DFT results

* KF·2H2O (Pmc21), interstitial K, in the growth that favours it most: r2SCAN+rVV10 with HSE06 band edges (remark: further charges may be stable) formation energy at the VBM for charge state +1 -2.86 eV
* NiAgSbS3 (P212121, #19), point defect Vac_Sb, growth conditions giving the lowest defect formation energy: r2SCAN with HSE06 band edges E_form (E_F at midgap) 1.66 eV
* tetragonal yttrium dicarbide, Al at infinite dilution: r2SCAN meta-GGA (remark: it replaces C) solution enthalpy at the solid solubility limit 2.64 eV, change in volume on solute incorporation 8.4 Å³ per solute atom, strongest impurity–vacancy binding energy (vacancy on a neighbouring site) 0.24 eV
* SrY2O4 (strontium yttrate) (Cmcm, #63), point defect F_O, 4c site (0, 0.45, 0.25): HSE06 hybrid DFT transition level ε(+/0) measured from the VBM 4.67 eV, transition level ε(+/0) measured down from the CBM 0.03 eV
* Cu3Al (P4/mmm), (110) surface, ending in half a plane of Cu over CuAl: r2SCAN meta-GGA γ_surf 1.73 J/m²
* NiAs-type iron monoantimonide, (11-22) slab, outermost layer half a plane of Fe, subsurface Sb, Fe and Sb: r2SCAN meta-GGA sphere-integrated magnetic moment of the topmost iron atoms 2.42 Bohr magnetons
* HfEr2S5 (Pnma, #62), point defect Vac_Er: HSE06 hybrid DFT (remark: 4f levels left out) transition level ε(+/-) measured from the VBM 0.70 eV, transition level ε(+/-) measured down from the CBM 1.37 eV, transition level ε(-/3-) measured from the VBM 0.88 eV, transition level ε(-/3-) measured down from the CBM 1.19 eV
* Sn2InBiS5 (Cmc21, #36): r2SCAN+rVV10 ΔE_hull 62 meV per atom, cohesive energy 3.57 eV per atom, calculated density 5.34 g/cc, formation enthalpy with spin-orbit coupling -0.474 eV per atom
* ZrSe3 (zirconium triselenide) (P21/m, #11), point defect Br_Se, Wyck. 2e, frac. coords [0.74, 0.25, 0.45]: HSE06 hybrid DFT (remark: further charges may be stable) transition level ε(+/0) measured from the VBM 1.00 eV, transition level ε(+/0) measured down from the CBM 0.04 eV
* beta-gallia, Be_Ga–N_O pair: HSE06 hybrid DFT (remark: Be_Ga–N_O(+2) has rearranged away from the named sites; the host may rearrange around Be_Ga–N_O(+2)) binding energy for (Be_Ga–N_O) (q = +2) formed from Be_Ga (q = 0) + N_O (q = +2) (energy cost of separating the pair) 1.66 eV
* ZnCdTe2 (R3m, #160), point defect Cd_i: r2SCAN+rVV10 with HSE06 band edges (remark: further charges may be stable) ZPL position for hole capture by a center of charge +1 1.30 eV, relaxation energy for hole capture in charge state +1 0.47 eV, photoluminescence peak energy for radiative recombination of a valence-band hole with the defect in charge state +1 0.83 eV, emission linewidth at room temperature for hole capture by the +1 charge state 0.37 eV
* Cu2CdGeSe4 (copper cadmium germanium selenide) (Pmn21, #31), point defect Sm_Cd, growth conditions giving the lowest defect formation energy: r2SCAN with HSE06 band edges (remark: further charges may be stable) formation energy at the VBM for charge state +1 0.81 eV, formation energy at the VBM for charge state -1 2.88 eV
* Ag2InBS4 (I-4), (101) surface, ending in S over B, S and In, from the bulk band edges: r2SCAN meta-GGA E_vac − E_CBM 4.52 eV
* coesite (SiO2) (C2/c), F on O's site, site 8f at 0.21 0.46 0.98, in the growth that favours it most: r2SCAN with HSE06 band edges formation energy at the VBM for charge state +1 -2.76 eV, formation energy at the VBM for charge state 0 2.53 eV, formation energy at the VBM for charge state -1 7.99 eV
* Ag2SiTe3 (P21/c), (100) surface, ending in AgTe over Ag, from the bulk band edges: r2SCAN+rVV10 VBM depth below vacuum 5.08 eV
* La5Si3O13 (P63/m, #176), (10-11) slab, outermost layer half a plane of O, subsurface La, O, half a plane of O and LaSiO: r2SCAN meta-GGA perpendicular relaxation of the outermost oxygen atoms away from the slab's central plane -0.18 Å